DFT results

When the reaction O-H* + O-GeBr3* → (O)2GeBr2* + HBr (later ligand exchange; following O-H* + GeBr4 → O-GeBr3* + HBr; the grafted Ge is bonded to one O of the surface) on a-SiO₂ surface with an areal OH density of 4.1 × 10¹⁴ cm⁻² (simulation cell of area 1.45 nm²) is calculated with r2SCAN+rVV10 (remark: this method missed its lab check on barriers; one patch of a glass that a learned potential made), the activation barrier is 1.17 eV and the reverse barrier (from the adsorbed products) is 0.46 eV.